{"formula": "ring cleavage of surface-bound cyclo[C(CH2CH3)(O)CHCCCH] to give the open-chain species CH3CH2C(O)CHCCCH* on Ir(100)", "xc": "harmonic transition-state theory on r2SCAN+rVV10//rev-vdW-DF2", "remark": "the same calculation in rev-vdW-DF2 missed its lab check on barriers", "log10 of the forward rate constant in s⁻¹ (200 °C)": 2.9, "log10 of the forward rate constant in s⁻¹ (300 °C)": 4.8, "log10 of the forward rate constant in s⁻¹ (400 °C)": 6.1, "log10 of the backward rate constant in s⁻¹ (300 °C)": -1.2}